DFT results

* ordered InSe₀.₅S₀.₅, free-standing 2D crystal, uniaxial strain εyy = +2%, y in-plane and ⊥ shortest lattice vector: DFT (PBEsol) theoretical smallest direct gap 1.717 eV
* monoclinic Hf₃SiO₈ (space group P2/m, No. 10): DFT (PBEsol) theoretical smallest direct gap 2.914 eV
* cubic BaTiO₃ (space group Pm-3m, No. 221), with the lattice vectors of SrTiO₃: HSE06 hybrid DFT theoretical smallest direct gap 3.316 eV; vs lab value: unstrained BaTiO3 (Pm-3m): band gap 3.41 eV (thermal gap from high-temperature equilibrium conductivity (above 600 C), conductivity minimum vs PO2)
* cubic SbRb3 (space group Fm-3m): PBE+SOC theoretical smallest direct gap 0.531 eV; vs lab value: band gap 1.0 eV (cubic, Li3Bi type, p-type)
* cubic Y₂CaSe₄ (space group Fd-3m, No. 227): HSE06 hybrid DFT theoretical smallest direct gap 3.112 eV
* trigonal Ca₂PbF₆ (space group P-3m1, No. 164), -0.5% isotropic strain within the (11-20) plane: DFT (PBE) theoretical smallest direct gap 5.043 eV
* In3Al2GaP3As3 (space group Cm), -2% uniaxial strain along [001]: GLLB-SC theoretical smallest direct gap 2.000 eV
* K3NaTe2O6 (space group P-3), -1.2% biaxial strain in the (0001) plane: DFT (PBEsol) theoretical smallest direct gap 3.796 eV